First-principles data

- W(100) without adsorbates, one impact of a neutral 8 eV He atom, incident along the normal, on a line that passes 0.55 Å from W at the top and 1.49 Å from W 1.5 Å below the top, slab at 0 K, at the moment of the greatest force on the projectile: RPBE on r2SCAN geometries (remark: not checked against measurements; one trajectory, not a mean) system potential energy measured from that of the unperturbed target and the free projectile 7.20 eV
- γ-InSe (R3m, no. 160), P_Se, Wyckoff 3a site, 3-fold coordinated by In, mean neighbour distance 2.65 Å: HSE06 hybrid DFT (remark: not checked against measurements) highest thermodynamically stable charge state 0.00 e, minimum stable charge q_min -1 e